## Cr3Ir in Pm-3n, Sn substituting for Ir, 1 in 8
PBEsol results
density of states within about 0.4 eV of the Fermi level: 1.267 states/eV per atom

## SnNbS<sub>3</sub>Se in #156, arsenic replacing sulfur (site 6 of 6), 1 out of 18
vdW-DF-cx results
density of states within about 0.4 eV of the Fermi level: 0.351 states/eV per atom

## AlCo<sub>4</sub>Fe<sub>3</sub> in #123, tin replacing aluminum, 1 out of 4
SCAN+rVV10 results
density of states within about 0.4 eV of the Fermi level: 0.245 states/eV per atom
spin polarisation near the Fermi level: 23.78 %
net spin moment of the cell: 60.7 μB
largest spin moment on one atom: 3.022 μB

## Co<sub>4</sub>Ti<sub>3</sub>Mg in #166
N12 results
density of states within about 0.4 eV of the Fermi level: 0.815 states/eV per atom
spin polarisation near the Fermi level: 20.28 %
largest spin moment on one atom: 0.695 μB

## Mg3Y3IrCuZn in P3, neutral Mg vacancy, 27-atom cell
r2SCAN results
density of states within about 0.4 eV of the Fermi level: 0.738 states/eV per atom

## ordered TiNb<sub>4</sub>Ge<sub>1.5</sub>Si<sub>1.5</sub> in #1
r2SCAN+D3(BJ)-ATM+SOC results
density of states within about 0.4 eV of the Fermi level: 0.618 states/eV per atom

## Pd<sub>3</sub>Pt<sub>4</sub>Mn in #12, copper replacing palladium (next to 4 Mn and 8 Pt), 1 out of 12
HSE06 results
density of states within about 0.4 eV of the Fermi level: 0.595 states/eV per atom
spin polarisation near the Fermi level: -25.94 %
net spin moment of the cell: 26.34 μB
largest spin moment on one atom: 4.282 μB

## Au<sub>2</sub>Pt<sub>3</sub> in #164
PBEsol results
density of states within about 0.4 eV of the Fermi level: 0.961 states/eV per atom

## BiPd<sub>9</sub>Nb<sub>2</sub> in #123, tantalum replacing niobium, 1 out of 4
WC results
density of states within about 0.4 eV of the Fermi level: 0.696 states/eV per atom

## InHf<sub>2</sub>N in #194, neutral interstitial carbon atom, supercell size: 32 atoms
r2SCAN+SOC results
density of states within about 0.4 eV of the Fermi level: 0.320 states/eV per atom

## PdCu4Sb in F-43m, neutral Sb-on-Cu antisite, 24-atom cell
r2SCAN results
density of states within about 0.4 eV of the Fermi level: 0.268 states/eV per atom

## TiAuAl2 in P4/mmm, Zr substituting for Ti, 8.33% Zr
MS1 results
density of states within about 0.4 eV of the Fermi level: 0.452 states/eV per atom

## CuRh<sub>6</sub>Mg<sub>5</sub> in #71
HSE06 results
density of states within about 0.4 eV of the Fermi level: 0.464 states/eV per atom

## scheelite-type uranium(IV) silicate
PBEsol+SOC results
remark: doubtful
density of states within about 0.4 eV of the Fermi level: 0.857 states/eV per atom

## edgarite (FeNb<sub>3</sub>S<sub>6</sub>)
PBEsol results
density of states within about 0.4 eV of the Fermi level: 0.378 states/eV per atom
spin polarisation near the Fermi level: 4.56 %
largest spin moment on one atom: 0.541 μB
experiment: ordered moment 3.8 μB (for Fe, 4.2 K)

## GaTi<sub>2</sub>N in #194
LDA results
density of states within about 0.4 eV of the Fermi level: 0.433 states/eV per atom